Calculated properties

compound & space group & method & reflectivity at 450 nm [%] & reflectivity at 550 nm [%] & reflectivity at 633 nm [%] & reflectivity at 650 nm [%] \\
\hline
Ni$_{2}$PtCu$_{2}$Ga$_{2}$ & C2/m & r²SCAN & 52 & 58 & 60 & 60 \\
HoTiGe & P4/nmm & r²SCAN & 53 & 46 & 46 & 45 \\
Sc$_{3}$S$_{4}$ & C2/m & r²SCAN & 23 & 17 & 14 & 13 \\
La$_{2}$NiSn & Pnma & r²SCAN & 46 & 49 & 51 & 51 \\
BaRu$_{2}$Ga$_{9}$ & P6/mmm & r²SCAN & 56 & 52 & 57 & 57 \\
La$_{4}$O & Pm-3m & r2SCAN+rVV10 & 71 & 70 & 73 & 74 \\
La$_{4}$ThP$_{5}$ & I4/m & r2SCAN+rVV10 & 30 & 32 & 34 & 34 \\
InW$_{3}$O$_{9}$ & P6mm & r2SCAN+U & 21 & 17 & 10 & 9 \\
YSc$_{2}$Ga$_{4}$ & I4/mmm & r²SCAN & 48 & 51 & 44 & 47 \\
Ni$_{3}$IrGe$_{4}$ & Pm & r²SCAN & 49 & 51 & 53 & 53 \\
TaRuRhPt & Pmmm & r²SCAN & 62 & 63 & 61 & 60 \\
Pd$_{3}$Au & Imm2 & r²SCAN & 59 & 62 & 64 & 64 \\
Ho$_{3}$Rh$_{3}$Ga$_{8}$ & Immm & r²SCAN & 50 & 51 & 53 & 52 \\
V$_{2}$CrCoIr$_{2}$Al$_{2}$ & P-4m2 & r²SCAN & 62 & 53 & 50 & 49 \\
RhAu$_{4}$ & I4/m & r²SCAN & 60 & 64 & 65 & 65 \\
BiP2O6 & Cmcm & r²SCAN & 10 & 8 & 7 & 7 \\
Ru$_{2}$ZnGe & Fm-3m & r²SCAN & 49 & 38 & 26 & 28 \\
Nb$_{4}$ZnC$_{2}$Sb & P-6m2 & r²SCAN & 50 & 52 & 55 & 56 \\
Sr$_{3}$Rh$_{2}$Zn$_{4}$ & C2/m & r²SCAN & 57 & 55 & 54 & 55 \\
Ti4AgGaC2 & P63/mmc & r²SCAN & 45 & 45 & 43 & 44 \\
SrRhCu$_{2}$Ga$_{4}$ & R-3m & r²SCAN & 41 & 54 & 62 & 62 \\
Mg$_{2}$AgIn$_{8}$ & P4/mmm & r²SCAN & 88 & 87 & 87 & 87 \\
Ba$_{3}$Zn$_{2}$In$_{2}$ & C2/m & r²SCAN & 47 & 44 & 53 & 56 \\
BaZn$_{2}$Ge$_{2}$ & I4/mmm & r²SCAN & 49 & 56 & 60 & 62 \\